DFT results

At the LDA level, AlIn3PAsSb2 (Amm2) (remark: doubtful: it includes the strain energy of another functional's geometry) shows an energy of mixing from Al4PAsSb2 and In4PAsSb2 in the Amm2 structure of 13.85 meV/atom.